- LaYSeS [R3m], neutral Y vacancy, 28-atom cell: r²SCAN electronic DOS in a window of about ±0.4 eV centered on the Fermi energy 0.417 states/eV per atom
- Y6AsSb5 [C2/m]: HISS electronic DOS in a window of about ±0.4 eV centered on the Fermi energy 0.078 states/eV per atom
- TiCo₄Au [F4̄3m], Ti-site vanadium, 1 in 4: r²SCAN (remark: doubtful) electronic DOS in a window of about ±0.4 eV centered on the Fermi energy 0.930 states/eV per atom, spin polarisation of the electronic states near the Fermi level -51.08 %, largest on-site spin moment 2.200 μ_B
- Cu₃BiSe₄ [Pmn2₁], Cu-site Cd (site 1 of 2), 1 in 12: GGA-PBEsol electronic DOS in a window of about ±0.4 eV centered on the Fermi energy 0.586 states/eV per atom
- Ti₄Nb₃N₇ [C2/m], neutral N vacancy (site 1 of 4), 42-atom cell: r²SCAN electronic DOS in a window of about ±0.4 eV centered on the Fermi energy 0.407 states/eV per atom
- HfCuGaAl [Pmmm]: HSE electronic DOS in a window of about ±0.4 eV centered on the Fermi energy 0.265 states/eV per atom
- In₅Ga₂Sn₄ [C2/m], Sn-site Pb (8-fold site), 1 in 12: MS-B86bl (remark: doubtful) electronic DOS in a window of about ±0.4 eV centered on the Fermi energy 0.446 states/eV per atom
- Yb3Pd4 [R-3]: HSE (remark: doubtful: the average over energy may be far from the value at the Fermi level itself, and can even change the other way) electronic DOS in a window of about ±0.4 eV centered on the Fermi energy 0.594 states/eV per atom
- Ti2GaC MAX phase [P63/mmc], Br substituting for C, 1 in 8: optB86b-vdW electronic DOS in a window of about ±0.4 eV centered on the Fermi energy 0.464 states/eV per atom
- MgSc₂ZrO [P2/m]: GGA-PBEsol electronic DOS in a window of about ±0.4 eV centered on the Fermi energy 0.637 states/eV per atom
- Ti₈C₅ [R3̄m], Ti-site Rh (3-fold site), 1 in 16: r²SCAN electronic DOS in a window of about ±0.4 eV centered on the Fermi energy 0.505 states/eV per atom
- Zr₂FeAl₃ [R3̄m], neutral Al-on-Zr antisite defect, 24-atom cell: r²SCAN electronic DOS in a window of about ±0.4 eV centered on the Fermi energy 0.607 states/eV per atom, spin polarisation of the electronic states near the Fermi level -1.57 %, net μ_spin per cell 8.539 μ_B, largest on-site spin moment 2.586 μ_B